Calculated properties

Calculations on Sr on Hf's site in monoclinic HfO2 in P21/c (charge -1, spin 1/2, about C1 symmetry, nucleus: Hf with 7 O at 2.04 to 2.23 Å, 6.77 Å from the atom with the most spin) with DD-PBE0 on HSE06 geometries (remark: this charge is never the stable one) yield a local spin population from Voronoi analysis of 0.000 electrons. With HSE06, we obtain for a pair made of B replacing Si and a C antisite on the Si site (B_Si–C_Si) in β-SiC (3C polytype, charge 0, spin 1/2, about Cs symmetry, nucleus: Si with 4 C at 1.87 to 1.91 Å, 1.91 Å from the atom with the most spin, mean of 2 alike) a local spin population from Voronoi analysis of 0.008 electrons, an atomic s spin population ρ_s (PAW sphere) of -0.003 electrons, an atomic p spin population ρ_p (PAW sphere) of -0.008 electrons and a d contribution to the site's PAW-sphere spin magnetisation of 0.010 electrons.